solid Gd(C13H32N3Si2)2(C6H16NSi) (C13H32N3Si2 has SMILES CC(C)N=C([N-]C(C)C)N([Si](C)(C)C)[Si](C)(C)C, C6H16NSi has SMILES CC(C)[N-][Si](C)(C)C) (molecular solid, P21/c, 4 f.u. per primitive cell, assumed isostructural with the cerium analogue) was studied in rev-vdW-DF2 (remark: this method missed its lab check on differences between like compounds; this functional's sublimation energies depend on the pseudopotentials), where its static energy of sublimation ΔE_sub, phonons and molecular vibrations excluded equals 181.6 kJ mol⁻¹, its Δ_subH at 298 K (approximated by static Δ_subE − 2RT) equals 176.6 kJ mol⁻¹, its cohesive energy of the crystal relative to unrelaxed molecules equals 192.9 kJ mol⁻¹ and its conformational energy change from the in-crystal to the relaxed gas-phase geometry equals -11.3 kJ mol⁻¹.
Within r²SCAN, a Ga atom (bonded to 6 O; 3.82 Å from the defect) at an O vacancy holding two H (charge +2; as one H on metal and a hydroxyl; the missing O was bonded to 3 Ga; nearest metals Ga at 1.8 Å, Ga at 1.8 Å, Ga at 2.3 Å, Ga at 2.9 Å and Ga at 3.3 Å) in amorphous Ga2O3 (remark: not checked against measurements; a learned potential made the glass; without the cell's charged background, about 0.2 eV higher per unit of positive charge; with the core hole its sign may differ) is found to have an initial-state Ga 1s core-level shift (CLS) from the mean Ga binding energy in the defect-free film of -0.28 eV and a change in the atom's initial-state Ga 1s binding energy on introducing the defect of 0.33 eV.
the sublimation 1/2 Ga2(CH2SiMe3)4(OSiMe3)2(s) → GaC11H31OSi3(g) (CH2SiMe3 has SMILES C[Si](C)(C)[CH2-]) (molecular solid, P-1, 2 f.u. per primitive cell, assumed isostructural with the indium analogue) was studied in r²SCAN+rVV10//rev-vdW-DF2 (remark: the same calculation in rev-vdW-DF2 missed its lab check on differences between like compounds), where its static energy of sublimation ΔE_sub, phonons and molecular vibrations excluded equals 165.3 kJ mol⁻¹ and its Δ_subH at 298 K (approximated by static Δ_subE − 2RT) equals 160.3 kJ mol⁻¹.
Within LAK on r²SCAN geometries, a Ga atom (bonded to 4 O; 2.81 Å from the defect) at interstitial H (charge -1; as a hydroxyl; nearest metals In at 2.6 Å, In at 2.8 Å, In at 2.8 Å, In at 2.8 Å and Ga at 2.8 Å) in amorphous In-Ga oxide (In:Ga = 2:1) (remark: such values missed their lab check; a learned potential made the glass; metals trap two of the electrons, and in HSE06 such forms are almost never as stable as charge +1; includes a lasting rearrangement of the glass) is found to have a C_Q(⁷¹Ga) of -8.1 MHz.
An ordered monolayer of the carboxylic acid C19H38O2 (R-COOH → RCOO* + ½ H2, R = octadecyl) on clean Re(0001) (3.81 × 10¹⁴ molecules/cm², 1 per cell) was studied in optB88-vdW on rev-vdW-DF2 geometries (remark: this kind of calculation missed its lab check; such changes were mostly too negative; noisy by about 0.05 eV), where its ΔWF upon coating equals -1.66 eV.
Within r²SCAN on r²SCAN+rVV10 geometries, an O atom (in C4H10AlO; bonded to C and Al) of reacted AlMe2(OiPr) (split into C4H10AlO (on Cu and O) and CH3 (on O)) on pristine Cu2O (111) facet (adsorption density 0.81 nm⁻²) (remark: another termination may be more stable; the surface is metastable, as it has a lower form; includes a rearrangement of the slab; other products may be lower) is found to have a Q_Bader of O (ground state) of -1.40 e, a Bader atomic charge q(O) in the core-hole final state, hole charge counted of -0.79 e and an adsorbate Bader electron gain in the core-hole state (overstates charge transfer) of 0.15.
Within r²SCAN, C on Si's site next to N on C's site in 4H-SiC (P63mc) (in its lowest form at each charge) (remark: not checked against measurements) is found to have a relaxation volume ΔV_rel of the 0 charge state of -7.4 Å^3, a slope of the defect formation energy versus biaxial strain in the (001) plane (tensile positive) for charge state 0 of 115 meV/%, a strain derivative of the defect formation energy for uniaxial stress along [100] (tensile strain positive), charge state 0, minimum over defect orientations of -13 meV/% and a rate of change of the formation energy with uniaxial-stress tensile strain along [100], q = 0, highest value over orientations of 163 meV/%.
Within PBEsol ΔSCF on r²SCAN+rVV10 geometries, a Ru atom (in a molecule with no bond to the surface; bonded to 7 C) of intact adsorbed tricarbonyl(1,3-cyclohexadiene)ruthenium on hydroxylated α-Al2O3(0001) slab carrying 15.3 bridging OH groups per square nanometer of surface (adsorption density 0.73 nm⁻²) (remark: not checked against measurements; less sure for a transition metal in a compound) is found to have a core-level Ru 3d5/2 binding-energy shift (relative to Ru bonded to 7 C in gaseous Ru(chd)(CO)3) of -0.88 eV.
Within HSE, Cr at the Al position (CrAl) in AlAs (total spin moment of 2 μB in the +1 charge state and 3 μB in the 0 charge state) (remark: may be a broken-symmetry spin state; such energies were too low in their lab check) is found to have a vertical photoluminescence energy for electron capture at charge +1 of 1.55 eV, a vertical absorption energy for exciting an electron from the defect at charge 0 to the conduction band of 1.93 eV, a vertical emission energy for recombination of a valence band hole with the defect in charge state 0 of 0.15 eV and a vertical excitation energy from the VBM to the defect level, initial charge state +1 of 0.53 eV.
The complex formed by N at the O position and C at the O position (NO–CO) in monoclinic O2Zr (charge state +3, 3-fold coordinated O site, C1 symmetry) was studied in HSE06 at r²SCAN's lattice, where its d(C–N) at the defect equals 1.171 Å.
Tc at the Al position (TcAl) in AlN (charge -2, spin 2, about Cs symmetry, nucleus: Al with 4 N at 1.81 to 1.92 Å, 3.27 Å from the atom with the most spin, mean of 2 alike) was studied in DD-PBE0 on HSE06 geometries, where its aluminum-27 nuclear quadrupole coupling eQV_zz/h equals -6.95 MHz and its Voronoi spin population of the atom equals 0.022 electrons.
Within RPBE//rev-vdW-DF2, ring cleavage of surface-bound cyclo[C(CH)CCCCH(O)] to give the open-chain species CHC(C)CH(O)CC* on Ir(100) is found to have an activation energy from the adsorbed reactant of 0.81 eV.